First-principles data

crystal & system & functional & remark & result \\
\hline
clean Si(111)-2×2 with adatoms & band of the umbrella of SiH3 bonded to Si (one mode per cell) at the reacting site after the step SiH4(g) → SiH3* + H* (at an adatom and the nearest rest atom (bare Si and bare Si)), lateral cell size 1.5 nm² & PBEsol & the product may have lower forms & harmonic vibrational frequency 799 cm^-1 \\
α-cristobalite SiO$_{2}$(101) surface with 4.9 single silanol groups per nm² & band of the Si-O stretch of O bonded to Hf and Si (mixed with the symmetric Hf-O stretch of O bonded to Hf and Si; the higher in wavenumber of 2 such; one mode per cell) at the reacting site after the step Hf-O-H* + SiCl4 → Hf-O-SiCl3* + HCl (earlier: HfCl4 binds at O-H and loses Cl as HCl, then H2O replaces the grafted group's Cl with OH, releasing HCl (three times)), lateral cell size 1.6 nm² & r2SCAN+rVV10 & such values missed their lab check in r2SCAN+rVV10; the product may have lower forms & harmonic vibrational frequency 1071 cm^-1; harmonic wavenumber ν̃ of the deuterated analogue (D instead of H) 1066 cm^-1 \\